monoclinic ZrO2 in P21/c, La on Zr's site next to Si on Zr's site, in its lowest form at each charge / r2SCAN meta-GGA (remark: not checked against measurements) / relaxation volume at charge -1, Fermi level at the top of the valence band 14.5 Å³ / relaxation volume in charge state -1 with the Fermi level at the conduction band minimum 14.4 Å³ / dΔE_f/dε for (001) in-plane biaxial strain (positive in tension), q = -1, ε_F = 0 at the VBM -144 meV/% / slope of defect formation energy vs. tensile strain, uniaxial stress along [100], charge -1, Fermi level at the valence band edge -166 meV/%
rutile TiO2 in P42/mnm, vacancy of Ti, net spin 0 μB at charge -2 and 1 μB at charge -3, in a metastable form at charge -3 / DD-r2SCAN (remark: one charge is never the lowest (negative U); depends on the cell's size; such values missed their lab check) / energy released on relaxing charge state -2 from the equilibrium geometry of charge state -3 to its own 0.86 eV / Huang–Rhys factor in charge state -2, starting from the geometry of charge state -3 14 / effective vibrational energy ħΩ of the charge -2 state along the -2/-3 configuration coordinate 55 meV / energy released on relaxing charge state -3 from the equilibrium geometry of charge state -2 to its own 0.45 eV / Huang–Rhys factor in charge state -3, starting from the geometry of charge state -2 6.7 / effective vibrational energy ħΩ of the charge -3 state along the -2/-3 configuration coordinate 47 meV